DFT results

| formula | method | remark | barrier to pass through the sheet from where it lands [eV] |
|---|---|---|---|
| one tantalum atom on an unsupported, defect-free monolayer of 1T-ZrS2 | RPBE on r2SCAN+rVV10 geometries | not checked against measurements | 1.67 |